Computed values

When rocksalt CZr(100) surface [No. 225] is calculated with RPBE (remark: on (100), next to C and Zr), the RPBE energy barrier for dissociative chemisorption of H2(g) is 0.74 eV, the H2 dissociation TS energy (RPBE) is 0.74 eV and the final-state energy E_FS for H2 dissociation (adjacent fragments, RPBE) is 0.59 eV.
When Y2MgGe2 [P4/mbm] is calculated with r²SCAN, the ρ_calc is 5.16 g cm⁻³, the energy relative to the most stable decomposition products is -26 meV atom⁻¹, the cohesive energy per atom is 4.42 eV per atom and the density of states at the Fermi level is 0.25 per eV per atom.
When the gallium vanadium oxide GaV3O8 [No. 11] is calculated with HSE, the theoretical minimum vertical gap between the valence and conduction bands is 2.54 eV, the ρ_calc is 4.30 g cm⁻³ and the energy relative to the most stable decomposition products is 18 meV atom⁻¹.
When FeAl intermetallic [No. 123] is calculated with r²SCAN, the lowest E_f (antisite pair) is 1.08 eV.
We ran HISS on the magnesium gallium oxide Mg3Ga2O6 [No. 139] and found that its band gap calculated with HISS is 4.17 eV and its theoretical difference between the lowest direct and fundamental band gaps (E_dir − E_g) in HISS is 1.03 eV.
When Th2OsI [R-3m] is calculated with r2SCAN+rVV10, the formation enthalpy is -0.78 eV per atom.
We ran r2SCAN+U on B2MnO4 [No. 60] and found that its ρ_calc is 3.27 g cm⁻³ and its energy relative to the most stable decomposition products is 50 meV atom⁻¹.
When a neutral vacant nitrogen site (Va(N)) in thorium tin nitride Th3Sn2N2 [No. 12] is calculated with r2SCAN+rVV10, the change in net spin moment caused by a single vacancy is 0.00 μ_B.